Task: estimate the HISS result for the Vac_Si defect in zircon (ZrSiO4) (total spin moment of 1 μB in the -3 charge state and 0 μB in the -4 charge state) (remark: one charge is never the lowest (negative U); such values missed their lab check).
Answer: Eem^vert (e⁻ capture, initial q = -3) 2.07 eV, optical ionization energy (vertical) for electron detrapping from charge -4 5.68 eV, vertical PL energy, valence band hole captured by the defect at q = -4 1.73 eV and vertical optical transition energy for hole ionization at q = -3 5.35 eV

Task: estimate the DFT-HSE06 result for the N_O defect in polar orthorhombic HfO2 (Pca2_1) (on O bonded to 4 Hf at 2.18 Å on average, magnetization 0 μB per cell at charge +7 and 1 μB per cell at charge +6) (remark: it has rearranged away from the named sites; a lower electronic state was found; one charge is never the lowest (negative U); an unsure charge correction; a lower structure may be missing; such energies were too low in their lab check).
Answer: Eem^vert (e⁻ capture, initial q = +7) 0.94 eV and vertical optical transition energy for hole ionization at q = +7 5.15 eV

Q: What does DFT-r2SCAN give for an Y_Zr-H_i pair in ordered Hf0.5Zr0.5O2 (Pc) (total spin moment of 0 μB in the 0 charge state and 1 μB in the -1 charge state) (remark: one charge is never the lowest (negative U); one charge would lose its carrier to a band; the host also self-traps holes; such energies were too low in their lab check)?
A: The vertical PL energy, valence band hole captured by the defect at q = -1 is 3.41 eV.

Q: What does HISS give for the Co_Ga defect in β-Ga2O3 (Ga site surrounded by 6 O atoms averaging 2.00 Å away, m_tot(q = 0) = 2 μB, m_tot(q = -1) = 3 μB, q = 0 not in its ground-state configuration) (remark: a lower electronic state was found; the host also self-traps holes; such values missed their lab check)?
A: The vertical PL energy, valence band hole captured by the defect at q = -1 is 1.18 eV and the vertical optical transition energy for hole ionization at q = 0 is 3.86 eV.